Mn2PtCu8 (space group C2/m) | DFT-r2SCAN (remark: not the ground state) | D(E) averaged from about 0.4 eV below to about 0.4 eV above E_F: 0.375 states/eV per atom | electron spin polarization in an energy window around E_F: -21.01 % | maximum atom-resolved spin moment: 3.926 Bohr magnetons
ordered MnSn₀.₅Ge₀.₅ (space group No. 107), +2% isotropic strain within the (001) plane | MACE-MPA-0 (machine-learned potential) | average volume per atom: 17 A^3/atom
KHgBr3 (space group Pm-3m) | HSE12s | D(E) averaged from about 0.2 eV below to about 0.2 eV above E_F: 0.084 states/eV per atom | G_VRH: 9.33 GPa | E_VRH: 25.20 GPa | elastic tensor component C11: 46.08 GPa | elastic tensor component C12: 18.97 GPa | elastic tensor component C44: 7.24 GPa
Co2 Ni1 Ru1 Si2 (space group No. 156) | GAM | ΔH_f: -0.7 eV atom⁻¹
Co1 Cu5 Pt1 (space group No. 8), +1% isotropic strain within the (001) plane | EAM (force field) | E(ε) − E(0): 1.855 meV/atom | average of the two in-plane principal stresses (tension taken as positive): 2.477 GPa
Mg2 Sn1 Y3 (space group No. 164) | MS2 | D(E) averaged from about 0.2 eV below to about 0.2 eV above E_F: 0.633 states/eV per atom
Mg2Fe3Al (space group R-3m) | DFT-r2SCAN (remark: doubtful) | orbital magnetic moment of the most magnetic element: 0.051 Bohr magnetons
As1 Mn1 O1 Zn1 (space group No. 129), spiral magnetic structure, 90° turn angle | DFT (LDA) | net magnetization: 0.0 μB/atom
GaAl4SbAs4 (space group Imm2) | DFT-r2SCAN | m_h* (harmonic average over directions): 0.307 m₀
FePtF6 (space group P-31c) | DFT-HSE06 | maximum atom-resolved spin moment: 4.226 Bohr magnetons
Al7 Nb2 Ni2 Ta1 (space group No. 8) | DFT-PBEsol | average volume per atom: 15 A^3/atom
As1 Se5 Zr4 (space group No. 12), +1.2% isotropic strain within the (001) plane | MACE-MPA-0 (machine-learned potential) | E(ε) − E(0): 2.647 meV/atom | average of the two in-plane principal stresses (tension taken as positive): 1.441 GPa
TiPdPb (space group F-43m) | DFT-PBEsol | elastic tensor component C44: 47.91 GPa | Poisson's ratio (Voigt–Reuss–Hill average): 0.346 | polycrystalline longitudinal sound velocity: 4.212 km s⁻¹ | S-wave velocity of the polycrystalline material: 2.043 km s⁻¹ | Θ_D (elastic): 251.3 K
ordered Sn₀.₅Ge₀.₅O (space group No. 7), +0.5% isotropic strain within the (010) plane | DFT-HSE06 | threshold energy for strong absorption (10 per micrometer): 3.654 eV | 589 nm reflectivity: 18.57 % | n at 589 nm: 2.514 | extinction coefficient k at 589 nm: 0.000 | n at 193 nm: 1.758 | extinction coefficient k at 193 nm: 1.291
RbGdSeS (space group P2/m) | DFT-HSE06 | net magnetization: 1.8 μB/atom
I1 O1 Tl1 (space group No. 59) | LDA (VWN) | D(E) averaged from about 0.2 eV below to about 0.2 eV above E_F: 0.155 states/eV per atom
ScSi2 (space group Cmcm) | PET-OMat-S (machine-learned potential) | ΔH_f: -0.5 eV atom⁻¹
Ag8 P2 Sb1 (space group No. 12) | DFT-HSE06 | calculated band gap: 0.0 eV
Cd1 Cr1 O10 Si4 (space group No. 130), in the MgCrSi₄O₁₀ lattice | vdW-DF-cx | calculated band gap: 1.4 eV
ordered SnS₀.₂Te₀.₈ (space group No. 166), at 2 gigapascals | DFT-r2SCAN | lattice parameter along the a axis: 4.375 Å | lattice parameter c: 53.22 Å | ρ: 6.415 g/cc | average nearest-neighbor distance: 3.067 Å | smallest first-neighbour distance of sulfur: 2.921 Å | maximum first-shell bond length around sulfur: 2.921 Å
Pb1 Se1 (space group No. 160) | DFT-r2SCAN | ρ: 6.679 g/cc | average nearest-neighbor distance: 2.908 Å | lattice parameter along the a axis: 5.178 Å | lattice parameter c: 27.58 Å | ⟨d_NN⟩ (Pb site, 4-fold coordination): 2.973 Å [measured: Pb1 Se1 (clausthalite, cubic, Fm-3m): density 8.1 g/cm³ (single crystal)]
As1 In3 N2 (space group No. 119) | MACE-MPA-0 (machine-learned potential) | ΔH_f: 0.1 eV atom⁻¹
TmMn2Sn2 (space group I4/mmm), on the lattice of TmMn2Ge2 | DFT-HSE06 | net magnetization: 1.9 μB/atom
Co2 Cu1 Pt1 (space group No. 47) | DFT (LDA) | Θ_D (elastic): 420.7 K
C1 Cr1 Mo1 N1 (space group No. 156), +1% isotropic strain within the (0001) plane | SevenNet-l3i5 (machine-learned potential) | average volume per atom: 10 A^3/atom
As1 Ba4 Te3 (space group No. 221) | rMS-RPBEl | average volume per atom: 44 A^3/atom
Bi1 C2 Sb3 Y8 (space group No. 38) | DFT (LDA) | D(E) averaged from about 0.4 eV below to about 0.4 eV above E_F: 0.712 states/eV per atom
Ag1 K1 O2 (space group No. 63) | DFT-PBEsol (remark: doubtful) | m_h* (harmonic average over directions): 2.604 m₀
K1 N2 Ta1 (space group No. 227) | DFT-PBEsol | effective mass of electrons: 0.46 m₀
Au1 In6 Ni1 Pd4 (space group No. 139) | DFT-PBEsol (remark: without LO-TO splitting) | highest phonon wavenumber at q = 0 (without LO–TO splitting): 170 1/cm
Co5 In2 Ni1 (space group No. 160), -2% isotropic strain within the (101̄0) plane | DFT-r2SCAN | average volume per atom: 14 A^3/atom
Co1 Hg3 Ti4 (space group No. 123) | DFT-HSE06 | ΔH_f: -0.2 eV atom⁻¹